Calculated properties

Compound, Space group, System, Functional, Result
GaIn3N3As, P3m1, -, r²SCAN, V/N 17 Å³ per atom
HgZnTe2, "P6_3mc, no. 186", -, GGA-PBEsol, ρ_calc 6.935 g cm⁻³; mean nearest-neighbour (NN) spacing 2.680 angstrom; a-axis lattice constant 4.444 angstrom; length of lattice vector c 14.59 angstrom; mean distance between the tellurium site and the 4 closest atoms 2.729 angstrom
ZnNiO2, "Pmmm, no. 47", -, rigid-ion Morse (force field), compression modulus 192 GPa
FeIr6Cu, "P4/mmm, no. 123", uniaxially strained by -3.6% along [110], LAK, density of electronic states g(E) within roughly 0.2 eV on either side of the Fermi level 0.874 states/eV per atom; near-EF spin polarization -6.45 %; largest local magnetic moment (spin contribution) 3.319 Bohr magnetons